Computed values

r2SCAN with semicore states gives an O atom (bonded to 1 In and 2 Ga at 1.82 to 2.20 Å) in amorphous In-Ga-Zn oxide (In:Ga:Zn = 4:2:3) (defect-free, quenched sample 3) (remark: such values missed their lab check; a learned potential made the glass) a quadrupole coupling C_Q of ¹⁷O of 5.09 MHz.

r²SCAN predicts that an O atom (bonded to 2 In and 2 Zn; 2.85 Å from the defect) at interstitial H (charge -1; as a hydroxyl; nearest metals Zn at 2.5 Å, Zn at 2.6 Å, Ga at 2.9 Å, In at 3.4 Å and Ga at 3.5 Å) in amorphous indium gallium zinc oxide with an atomic ratio of In:Ga:Zn = 1:1:2 (remark: not checked against measurements; a learned potential made the glass; metals trap two of the electrons, and in HSE06 such forms are almost never as stable as charge +1; without the cell's charged background, about 0.2 eV higher per unit of positive charge; with the core hole its sign may differ) has an initial-state O 1s binding-energy shift (relative to its element's mean in the defect-free film) of 0.06 eV and an initial-state O 1s binding-energy shift (relative to the same atom without the defect) of -0.05 eV.

transition-state theory on optB88-vdW//r2SCAN+rVV10 predicts that the reaction [C2H3O2]* + Hf(NMe2)4 → NMe2* + [C2H3O2]Hf(NMe2)3* (Hf(NMe2)4 = tetrakis(dimethylamido)hafnium) at a full inhibitor layer of acetic acid (bound by AcOH → C2H3O2* + ½ H2; 6.8 per nm²) on Co (0001), bare (1.47 nm² periodic slab, gas held at 10 Pa) (remark: not checked against measurements; from a constrained structure, not a true saddle; the final products' energy is unknown; with estimated vibrations) has a log10 of the net rate per site in s⁻¹, ignoring competing reactions (150 °C) of -33.4, a log10 of the net rate per site in s⁻¹, ignoring competing reactions (250 °C) of -28.1 and a log10 of the net rate per site in s⁻¹, ignoring competing reactions (350 °C) of -24.4.

HSE06 ΔSCF on r2SCAN geometries predicts that an In atom (with a share of the trapped electrons; neighbours O at 2.16, 2.20, 2.30 and 2.37 Å; nearest metal In at 2.81 Å; 4.07 Å from the defect) at interstitial H (charge -1; as a hydroxyl; nearest metals In at 2.6 Å, In at 2.7 Å, In at 3.0 Å, In at 3.0 Å and In at 3.1 Å) in amorphous indium gallium zinc oxide with an atomic ratio of In:Ga:Zn = 3:1:2 (remark: not checked against measurements; a learned potential made the glass; the structure isn't a minimum in HSE06; it may ionize in a larger cell; metals trap two of the electrons, and in HSE06 such forms are almost never as stable as charge +1; includes a lasting rearrangement of the glass; without the cell's charged background, about 0.2 eV higher per unit of positive charge) has a core-level In 3d binding-energy shift (relative to its element's mean in the defect-free film) of -0.56 eV.

r2SCAN+rVV10 gives HCl on the clean diamond(100)-(2×1) surface with symmetric dimers (not dissociated, surface concentration 0.99E14 cm-2) (remark: this method missed its lab check; a lower magnetic state wasn't used; at best metastable, as a reacted form is lower in r2SCAN+rVV10) an adsorption energy (negative if bound) of -0.24 eV.

transition-state theory on r2SCAN+rVV10 gives a single Cu adatom on bare α-quartz SiO2(0001), closed by siloxane bridges (remark: this method missed its lab check on barriers; the prefactor is assumed, and may be tenfold off) a rate per path of hopping in the easiest direction (25 °C) of 1.7e+11 s⁻¹.

r²SCAN predicts that a freestanding 1.24 nm thick membrane with (111) surface orientation, made of NiSi2 (space group #225) (atomic layers: 12, termination: Si on Ni (both surfaces), as-cut outer layer spacing: 0.78 Å, adsorbate: F (ordered, top surface), coverage: 8 atoms/nm²) (remark: not checked against measurements) has an adsorption energy per F atom (against ½ F2, negative if bound, without zero-point energy) of -4.20 eV.

PBEsol on r2SCAN+rVV10 geometries predicts that Sr-site-substituted SrTiO3 in the perovskite structure (4 Ba per 8 f.u.) (one quasi-random cell, (001) film at -2% biaxial strain, space group P42mc, pseudocubic axes a ≤ b) (remark: not checked against measurements; for one orientation of the dopants) has a mean Born effective charge of Sr along a of 2.58 e, a mean Born effective charge of Sr along b of 2.58 e, a mean Born effective charge of Sr along c of 2.63 e, a mean Born effective charge of Ba along a of 2.73 e, a mean Born effective charge of Ba along b of 2.73 e and a mean Born effective charge of Ba along c of 2.89 e.

HSE predicts that Se on O's site in bixbyite In2O3 (space group Ia-3) (neutral) has a distance from Se to In (the 4th nearest In) of 2.55 Å and a stretching force constant between Se and In (the 4th nearest In) of 6.9 eV/Å².

r2SCAN+rVV10 gives a short-circuited Cu(111)/wurtzite GaN(0001)/Cu(111) capacitor (8-cation-layer monodomain film, abrupt interfaces, face-centered cubic copper strained to match, polarization pointing from the first layer to the last) (remark: not checked against measurements) a mean cation Bader charge in cation plane 7 of 1.61 e and a mean cation Bader charge in cation plane 8 of 1.32 e.

HSE06 on r2SCAN+rVV10 geometries predicts that GaN in the flat-layer P6_3/mmc-type hexagonal structure (planarity imposed), with Zn on 12.5% and Mo on 4.17% of cation sites (zero stress, one Ga40Zn6Mo2N48 special quasirandom structure (SQS)) (remark: this method missed its lab check) has a calculated band gap (counting any defect levels) of 1.7 eV.

r²SCAN gives Sc3Cu4Ge4 (space group #71) (crystal structure from r²SCAN, cell edges a, b, c in order of increasing length) a product ρλ of resistivity and mean free path (constant mean free path, along a) of 22.8 ×10⁻¹⁶ Ω m², a product ρλ of resistivity and mean free path (constant mean free path, along b) of 27.0 ×10⁻¹⁶ Ω m², a product ρλ of resistivity and mean free path (constant mean free path, along c) of 49.3 ×10⁻¹⁶ Ω m² and a product ρλ of resistivity and mean free path (constant mean free path, from the conductivity's mean over directions) of 29.6 ×10⁻¹⁶ Ω m².

PBE0-D3(BJ)//ωB97X-D3(BJ) predicts that the reactant complex (RC) of the protolysis Ga(C2H5)3(g) + HCOOH(g) → Ga(C2H5)2(HCOO)(g) + C2H6(g) (2S+1 = 1) (remark: not checked against measurements) has an enthalpy at 298 K relative to the separated reactants of -49.4 kJ/mol.

scalar-relativistic r2SCAN predicts that the isolated neutral Co–Rb diatomic system (lowest electronic state found, relative to the separated-atom limit) (remark: not checked against measurements) has an interaction energy (0.25 Å apart) of 10212.6 eV, an interaction energy (0.3 Å apart) of 6760.5 eV, an interaction energy (0.35 Å apart) of 4472.6 eV, an interaction energy (0.4 Å apart) of 3080.1 eV, an interaction energy (0.45 Å apart) of 2208.9 eV and an interaction energy (0.5 Å apart) of 1617.9 eV.

LAK on r2SCAN geometries gives an H atom (of a hydroxyl; nearest O at 0.971 and 2.24 Å; its O has Ga at 1.90 Å (which has 4 O), Ga at 1.97 Å (5 O)) at interstitial H (charge +1; as a hydroxyl; nearest metals Ga at 2.4 Å, Ga at 2.4 Å, Zn at 2.4 Å, Ga at 2.7 Å and Zn at 2.8 Å) in amorphous indium gallium zinc oxide with an atomic ratio of In:Ga:Zn = 1:2:1 (remark: such values missed their lab check, which had only other elements; a learned potential made the glass) a quadrupole coupling C_Q of ²H of 0.278 MHz and a field-gradient asymmetry η of 0.06.

r2SCAN+rVV10 gives H adsorbed on clean AlN(10-10), coverage 8.6 nm⁻² (0.93 nm² surface cell) a number of broken back bonds in the cell of 0.0.